DFT results

r²SCAN run on V2Ti2C3 (C2/m), isolated N impurity finished: heat of solution of N on C's site = -3.08 eV, heat of solution of N on C's site at saturation = 0.20 eV, change of volume by one atom of N on C's site = -1.5 Å³
r²SCAN run on TiNb2C2 (C2/c), dilute N solute finished: heat of solution of N on C's site = -2.75 eV, heat of solution of N on C's site at saturation = 0.59 eV, change of volume by one atom of N on C's site = -2.1 Å³
r²SCAN run on Zr3HfC2 (P-3m1), isolated N impurity finished: heat of solution of N on C's site = -4.23 eV, heat of solution of N on C's site at saturation = 0.13 eV, change of volume by one atom of N on C's site = -2.7 Å³
r²SCAN run on AlNb4C2 (Cmcm), isolated N impurity finished: heat of solution of N on C's site = -2.26 eV, heat of solution of N on C's site at saturation = 0.37 eV, change of volume by one atom of N on C's site = -1.3 Å³
r²SCAN run on Ta3C (R-3m), isolated N impurity finished: heat of solution of N on C's site = -3.16 eV, heat of solution of N on C's site at saturation = 0.01 eV, change of volume by one atom of N on C's site = -1.4 Å³
r²SCAN run on ZrTiC2 (R-3m), dilute N solute finished: heat of solution of N on C's site = -3.31 eV, heat of solution of N on C's site at saturation = -0.06 eV, change of volume by one atom of N on C's site = -1.6 Å³
r²SCAN run on TaHf5C4 (C2/m), isolated N impurity finished: heat of solution of N on C's site = -3.77 eV, heat of solution of N on C's site at saturation = 0.15 eV, change of volume by one atom of N on C's site = -2.0 Å³
r²SCAN run on TaTiC2 (R-3m), isolated N impurity finished: heat of solution of N on C's site = -2.24 eV, heat of solution of N on C's site at saturation = 0.35 eV, change of volume by one atom of N on C's site = -1.0 Å³